Computed values

## Cr2Se3 in R-3c
r²SCAN shifted to the HSE06 gap results
refractive index in the long-wavelength limit: 3.75
high-frequency dielectric constant: 14.0
n(589 nm): 3.54
Δn (long-wavelength limit): 0.055
double refraction for 589 nm light: 0.188
photon energy hν at the 1 per micron onset of direct absorption: 0.92 eV

## Fe4RhPd5 in C2/m
DFT-r2SCAN results
μ_0M: 1.32 T
spin polarization at E_F: -65 %

## Y3Ru2Al9 in #71
DFT-r2SCAN results
unscreened free-electron (Drude) plasma energy: 2.42 eV
lowest principal unscreened plasma frequency: 2.11 eV
first (lowest) plasmon energy: 15.64 eV
solar absorptance at zero transmittance: 45 %
VLT (10 nm film): 21 %
spectral width of the indefinite-permittivity range: 0.00 eV

## SrPd2Ag2Al in Cmmm
DFT-r2SCAN results
unsigned quadrupole coupling constant (QCC) of Al: 8.08 MHz
Al NQR frequency ν_NQR (highest line): 2.15 MHz

## La2FeIn8 in #123
DFT-r2SCAN results
average Bader volume of La: 23.5 Å^3
average Bader volume of Fe: 16.2 Å^3
average Bader volume of In: 27.0 Å^3

## BaCuCrTe3 in #11
r²SCAN+rVV10 results
magnitude of the spin contribution to the chromium magnetic moment in the presence of SOC: 3.20 Bohr magnetons

## Mg2Pd3Cu2 in #12
DFT-r2SCAN results
mean Bader effective charge Q_B of Mg: 1.59 e
mean Bader effective charge Q_B of Pd: -0.98 e
mean Bader effective charge Q_B of Cu: -0.13 e

## ZrTi2Zn in #123
DFT-r2SCAN results
ε_2^inter(0.5 eV): 79
ε_2^inter(0.75 eV): 66
ε_2^inter(1 eV): 47
ε_2^inter(1.25 eV): 37
ε_2^inter(1.5 eV): 33
ε_2^inter(2 eV): 23